Task: estimate the MACE-MPA-0 (machine-learned potential) result for MnCuCd2 [#123] (biaxial ε∥ = +1.2%, (001) plane).
Answer: strain energy 0.826 meV atom⁻¹ and average in-plane stress (tensile positive) 0.637 GPa

Q: What does PET-OMat-S (machine-learned potential) give for CoZnO2 [#156] (+1.5% biaxial (0001) strain at constant perpendicular cell length) (remark: not the ground state)?
A: The strain energy is 5.089 meV atom⁻¹ and the average in-plane stress (tensile positive) is 4.152 GPa.

Task: estimate the rev-vdW-DF2 result for Ge2SSe [#31] (biaxial ε∥ = +2.4%, (010) plane).
Answer: strain energy 6.746 meV atom⁻¹ and average in-plane stress (tensile positive) 2.015 GPa

Task: estimate the PET-OMat-S (machine-learned potential) result for PtNi3AuZn3 [#115] (biaxial ε∥ = -0.8%, (100) plane).
Answer: strain energy 0.882 meV atom⁻¹ and average in-plane stress (tensile positive) -1.307 GPa

Task: estimate the rev-vdW-DF2 result for In3Ga5Se6S2 [#156] (+2% biaxial (0001) strain at constant perpendicular cell length).
Answer: strain energy 5.927 meV atom⁻¹ and average in-plane stress (tensile positive) 1.866 GPa

Q: What does PET-OMat-S (machine-learned potential) give for wurtzite indium nitride [#186] (-4.5% biaxial (10-10) strain at constant perpendicular cell length)?
A: The strain energy is 61.83 meV atom⁻¹ and the average in-plane stress (tensile positive) is -14.91 GPa.

Task: estimate the PET-OMat-S (machine-learned potential) result for Y2Sc3AlN6 [#156] (biaxial ε∥ = +0.5%, (0001) plane).
Answer: strain energy 0.801 meV atom⁻¹ and average in-plane stress (tensile positive) 2.100 GPa

Q: What does DFT (PBE) give for Nb2AsP [Imm2] (+5.4% shear strain between [100] and [010])?
A: The strain energy is 26.68 meV atom⁻¹ and the tangential stress is 9.354 GPa.

Task: estimate the MACE-MPA-0 (machine-learned potential) result for Sn2CGe [#160] (uniaxially strained by +2% along [1-100], zero transverse strain).
Answer: strain energy 2.770 meV atom⁻¹ and σ_uniaxial (tensile > 0) 1.965 GPa

Q: What does MACE-MPA-0 (machine-learned potential) give for Ti3Nb2Ru5 [#10] (uniaxially strained by +1.6% along [100], zero transverse strain)?
A: The strain energy is 3.632 meV atom⁻¹ and the σ_uniaxial (tensile > 0) is 4.688 GPa.

Q: What does non-SCC DFTB (tight binding) give for beta-quartz silica (uniaxial strain ∥ [0001]: +1%)?
A: The strain energy is 0.399 meV atom⁻¹ and the σ_uniaxial (tensile > 0) is 0.995 GPa.

Task: estimate the PET-MAD-S 1.6 (machine-learned potential) result for Hf2ZrTiSi4 [Pm] (+4.5% biaxial strain in the (001) plane).
Answer: strain energy 49.55 meV atom⁻¹ and average in-plane stress (tensile positive) 10.08 GPa

Task: estimate the PET-OMat-S (machine-learned potential) result for ZrMo2N3 [#182] (biaxial ε∥ = -1.2%, (11-20) plane).
Answer: strain energy 5.058 meV atom⁻¹ and average in-plane stress (tensile positive) -6.339 GPa

Q: What does DFT (PBEsol) give for Ge2Sb2Te5 [Cm] (+2.4% uniaxial strain along [010])?
A: The strain energy is 6.628 meV atom⁻¹ and the σ_uniaxial (tensile > 0) is 2.825 GPa.

Q: What does r2SCAN meta-GGA give for Al4P2AsSb [#111] (uniaxial strain ∥ [110]: -3.6%)?
A: The strain energy is 11.80 meV atom⁻¹ and the σ_uniaxial (tensile > 0) is -4.566 GPa.

Task: estimate the DFT (PBEsol) result for Ge2Bi2SeTe4 [#8] (biaxial ε∥ = +1%, (001) plane).
Answer: strain energy 1.400 meV atom⁻¹ and average in-plane stress (tensile positive) 0.824 GPa